Calculated properties

InAg (space group P4mm, No. 99), relaxed from Cmm2; PBE+D3 (remark: doubtful); average DOS within approximately ±0.2 eV of the Fermi level 0.359 states/eV per atom
SnSi2 (space group P-3m1, No. 164); GGA-PBEsol; average DOS within approximately ±0.2 eV of the Fermi level 0.302 states/eV per atom
Si5C4Ge (space group R3m, No. 160); r2SCAN+rVV10 (remark: doubtful); average DOS within approximately ±0.2 eV of the Fermi level 0.093 states/eV per atom
delta-WN (space group P-6m2, No. 187); PBEsol+SOC; average DOS within approximately ±0.2 eV of the Fermi level 0.509 states/eV per atom; mean magnitude of the group velocity on the Fermi surface 6.831 10⁵ m/s
MoNbTe4, freestanding sheet; optB88-vdW; average DOS within approximately ±0.2 eV of the Fermi level 0.717 states/eV per atom
BaCa3S (space group Pm-3m, No. 221); WC; average DOS within approximately ±0.2 eV of the Fermi level 1.041 states/eV per atom
CrNbHfN3 (space group P3m1, No. 156); r2SCAN meta-GGA; average DOS within approximately ±0.2 eV of the Fermi level 0.289 states/eV per atom; spin polarization around the Fermi energy -8.76 %; largest local magnetic moment (spin contribution) 2.522 μB
MoCrN2 (space group P-3m1, No. 164); revTPSS; average DOS within approximately ±0.2 eV of the Fermi level 0.637 states/eV per atom; mean magnitude of the group velocity on the Fermi surface 4.572 10⁵ m/s
V2HfO6 (space group C222, No. 21), spin-restricted; rSCAN; average DOS within approximately ±0.2 eV of the Fermi level 0.670 states/eV per atom
BiInCo4 (space group P-6m2, No. 187), 6 GPa; GGA-PBEsol; average DOS within approximately ±0.2 eV of the Fermi level 1.599 states/eV per atom; spin polarization around the Fermi energy -55.79 %; largest local magnetic moment (spin contribution) 1.049 μB
Ga4BAs2Sb3 (space group R3m); GGA-PBE (remark: doubtful); average DOS within approximately ±0.2 eV of the Fermi level 0.034 states/eV per atom
Ag (space group Fm-3m, No. 225), 3 GPa; GGA-PBEsol; average DOS within approximately ±0.2 eV of the Fermi level 0.258 states/eV per atom; mean magnitude of the group velocity on the Fermi surface 14.33 10⁵ m/s; Tm 1365 K [experiment: Ag (fcc, Fm-3m) at ambient pressure: melting point = 1235 K]